| compound | system | method | remark | quadrupole coupling C_Q of ⁶⁷Zn [MHz] |
|---|---|---|---|---|
| a-InGaZnO4 at a low density of 5.24 g/cm³ | Zn atom (bonded to 4 O; 3.81 Å from the defect) at an O vacancy (charge 0; the missing O was bonded to 1 In, 1 Ga and 1 Zn; nearest metals In at 1.4 Å, Ga at 1.4 Å, Zn at 2.6 Å, Zn at 3.4 Å and Zn at 3.5 Å) | LAK on r²SCAN geometries | such values missed their lab check; a learned potential made the glass | -24.9 |